First-principles data

Task: estimate the r2SCAN shifted to the HSE06 gap result for KMnP (P4/nmm, #129).
Answer: refractive index at long wavelengths 2.65, electronic permittivity 7.00, refractive index at 589 nm 3.24, birefringence at long wavelengths 0.255, birefringence at 589 nm 0.616 and onset of direct absorption at 1 per μm 2.08 eV

Task: estimate the r2SCAN+rVV10 shifted to the HSE06 gap result for Na₂AgBi (Cmcm, #63).
Answer: refractive index at long wavelengths 3.64, electronic permittivity 13.2, refractive index at 589 nm 4.17, birefringence at long wavelengths 0.942, birefringence at 589 nm 1.287 and onset of direct absorption at 1 per μm 1.14 eV

Q: What does r2SCAN give for BiScTeO6 (P-31c)?
A: The mean Bader basin volume (Bi) is 18.1 Å³, the mean Bader basin volume (Sc) is 8.4 Å³, the mean Bader basin volume (Te) is 8.5 Å³ and the mean Bader basin volume (O) is 14.4 Å³.

Task: estimate the r2SCAN result for ordered Hf₀.₂₅Ti₀.₇₅Zn (P4/mmm, #123).
Answer: formation energy -0.23 eV/atom